We ran r2SCAN meta-GGA on HfV2Mn3 (space group P4/mmm) and found that its nearest neighbours (V–Mn) is 2.56 Å and its nearest neighbours (Hf–Mn) is 2.90 Å.
When La₅Ir₂Sn₂ (space group Cmce) is calculated with r2SCAN meta-GGA, the nearest neighbours (La–Ir) is 2.90 Å and the nearest neighbours (La–Sn) is 3.34 Å.
We ran r2SCAN meta-GGA on ScAgGa (space group C2/m) and found that its nearest neighbours (Ga–Ga) is 2.48 Å, its nearest neighbours (Ag–Ga) is 2.54 Å and its nearest neighbours (Sc–Ga) is 3.00 Å.
We ran r2SCAN meta-GGA on Mg₄Pd₉Al₂₄ (space group P1̄) and found that its nearest neighbours (Pd–Al) is 2.50 Å and its nearest neighbours (Mg–Al) is 2.94 Å.